| compound | space group | case | functional | result | lab value |
|---|---|---|---|---|---|
| NaSbF6 | Fm-3m | at 1.5 GPa | r²SCAN | a 8.152 Å; ρ 3.172 g cm⁻³; average nearest-neighbor distance 1.925 Å; smallest first-neighbour distance of fluorine 1.887 Å; distance from F to its farthest first-shell neighbor 1.887 Å | NaSbF6 (cubic, Fm-3m) at ambient pressure: a = 8.201 Å (single crystal) |
| α-Li₂O | - | - | LDA | calculated minimum vertical band gap 5.914 eV | - |